Simulation summary

GGA-PBEsol predicts that Ba-alloyed SrTiO3 perovskite with 7 Ba on the Sr sublattice per 8 formula units (one quasi-random atomic arrangement, vanishing stress tensor, symmetry R3m, pseudo-cubic axes a, b, c from shortest to longest) (remark: not checked against measurements; omits the quantum motion that keeps real SrTiO3 non-polar; includes local shifts around the defects) has a mean polar displacement of Ti along a of 0.096 Å, a mean polar displacement of Ti along b of 0.096 Å and a mean polar displacement of Ti along c of 0.096 Å. rev-vdW-DF2 gives SiO adsorbed on the Ru(10-11) surface a zero-point energy change on adsorption of 0.05 eV, a net Bader charge on the adsorbate of -0.16 e, a work function change on adsorption (one adsorbate per 0.93 nm²) of -0.03 eV and a highest harmonic wavenumber of the adsorbate of 762 cm-1. rev-vdW-DF2 gives the reaction Ta((CH3)3CN)(N(CH3)2)(NH2)* + H* → Ta((CH3)3CN)(NH2)* + HN(CH3)2* on N-terminated ε-TaN(10-11) (remark: this method missed its lab check; the saddle is only one stage's, and another may be higher; a much lower path may exist; DFT didn't follow the whole path) an activation barrier from the separately adsorbed reactants of 2.05 eV. HSE06 (partly with r2SCAN force constants) + T-matrix and Boltzmann transport predicts that the point defect Hf_Al in aluminium nitride (+1 charge state, 1 × 10²⁰ defects per cm³, excluding phonon scattering by free carriers) (remark: the same calculation in r2SCAN missed its lab check on dopants that give free carriers) has a mean phonon-defect scattering rate from the mass change alone (2 THz) of 6.7 ns⁻¹, a mean phonon-defect scattering rate from the mass change alone (3 THz) of 110 ns⁻¹, a mean phonon-defect scattering rate from the mass change alone (4 THz) of 540 ns⁻¹, a mean phonon-defect scattering rate from the mass change alone (6 THz) of 89 ns⁻¹, a mean phonon-defect scattering rate from the mass change alone (8 THz) of 58 ns⁻¹ and a mean phonon-defect scattering rate from the mass change alone (12 THz) of 75 ns⁻¹. RPBE//r2SCAN+rVV10 predicts that the etch step (*Si)SiF3 + *Si-F → *Si + *Si + SiF4(g) (SiF4 leaving, with a neighbour's F; once the site has reacted with 2 F2) on silicon (100)-(2×1) with a single fluorine on each dimer atom (simulation cell with a 1.18 nm² cross-section parallel to the surface) (remark: not checked against measurements) has a reaction energy (to the adsorbed products, before desorption) of -0.15 eV. optB86b-vdW gives a parallel bilayer of SnSe2 on GaSe midway between AbbA BcA and AbbA CaB stacking (stacking sequence read from the bottom up, capital letters denote anions, lattice-matched by strain) (remark: not checked against measurements) an electrostatic potential step (vacuum above minus below) of -69.4 mV. LAK on r2SCAN geometries predicts that F-substituted ZnO (P63mc, O-site dopant fraction 2.08%, dopant density 8.8×10²⁰ cm⁻³) (periodic charge-neutral doping, pristine r2SCAN lattice constants, SOC not included) (remark: not checked against measurements) has a dopant scattering potential for electrons (rms matrix element times cell volume, between states 0.60 Å⁻¹ apart and 1.05 eV from the band edge) of 37 eV Å³. r2SCAN on r2SCAN+rVV10 geometries gives a surface Ti atom (bonded to H and 8 Si, and to S of the adsorbate; level with the adsorbate-free surface's top heavy atom) beside reacted H2S (split into SH (on Si and Ti) and H (on Si and Ti)) on bare C54-TiSi2(001) (coverage 0.64 per nm²) (remark: the thin slab distorts; the surface is metastable, as it has a lower form; other products may be lower) a Bader charge of Ti (ground state) of 1.32 e and a Bader charge of Ti (with the core hole, counting its charge) of 0.92 e.